Computed values

DFT (PBEsol) run on GaZnPtBa (space group R3m) finished: lattice constant a = 4.393 Å, cell parameter along the c axis = 17.06 Å, density = 8.166 g/cm^3, average nearest-neighbor distance = 2.734 Å, minimum atomic pair distance r_min = 2.537 Å
DFT (PBEsol) run on Al3GaB2N6 (space group Cm) finished: lattice constant a = 10.88 Å, b-axis length = 2.928 Å, cell parameter along the c axis = 6.978 Å
DFT (PBEsol) run on SnSiC2 (space group P3m1) finished: lattice constant a = 3.323 Å, cell parameter along the c axis = 16.41 Å
DFT (PBEsol) run on PbSe, (001) film, about 9 Å thick finished: lattice constant a = 4.311 Å, average nearest-neighbor distance = 2.960 Å, thickness t measured between outermost atomic centres = 5.983 Å
DFT (LDA) run on FePt3 (space group P4/mmm), Co substituting for Fe (CoFe), 1-in-8 replacement finished: lattice constant a = 3.837 Å, cell parameter along the c axis = 3.805 Å, average distance from the dopant site to its 12 nearest neighbors = 2.704 Å, relative change in volume per atom = -0.244 %
DFT (PBE) run on ZnBeO2 (space group P3m1), Li substituting for Zn (LiZn), 1-in-9 replacement finished: lattice constant a = 2.945 Å, cell parameter along the c axis = 5.009 Å, average distance from the dopant site to its 4 nearest neighbors = 1.898 Å, relative change in volume per atom = -1.859 %
DFT (PBEsol) run on lithium hexafluorohafnate (Li2HfF6) (space group P-31m) finished: lattice constant a = 4.952 Å, cell parameter along the c axis = 4.605 Å, density = 5.201 g/cm^3, average nearest-neighbor distance = 2.003 Å, minimum atomic pair distance r_min = 2.000 Å; vs observed: a = 4.969, c = 4.637 Å (Li2ZrF6 type)
DFT (r2SCAN) run on Nb2Ti3CN4 (space group Cm), W substituting for Nb (WNb) (next to 2 C and 4 N), 1-in-6 replacement finished: lattice constant a = 10.12 Å, b-axis length = 3.052 Å, cell parameter along the c axis = 7.517 Å, average distance from the dopant site to its 6 nearest neighbors = 2.178 Å, relative change in volume per atom = -0.570 %
DFT (r2SCAN) run on SnSi9 (space group Cm) finished: lattice constant a = 6.795 Å, b-axis length = 3.923 Å, cell parameter along the c axis = 16.23 Å
DFT (PBEsol) run on Ni3Co2Fe3 (space group P-4m2), Zn substituting for Ni (ZnNi) (site 1 of 3), Zn doping level: 16.7% finished: lattice constant a = 3.481 Å, cell parameter along the c axis = 7.169 Å, average distance from the dopant site to its 12 nearest neighbors = 2.512 Å, relative change in volume per atom = 1.435 %
DFT (PBE) run on Ti2Hf3N5 (space group R-3m), Zr substituting for Hf (ZrHf) (site 1 of 2), Zr doping level: 8.33% finished: lattice constant a = 3.154 Å, cell parameter along the c axis = 38.20 Å, average distance from the dopant site to its 6 nearest neighbors = 2.276 Å, relative change in volume per atom = 0.170 %
PBE+D3(BJ) run on MoWS3Te (space group P-6m2), As substituting for S (AsS) (site 1 of 3), 1-in-18 replacement finished: lattice constant a = 3.230 Å, cell parameter along the c axis = 24.93 Å, average distance from the dopant site to its 3 nearest neighbors = 2.540 Å, relative change in volume per atom = -0.353 %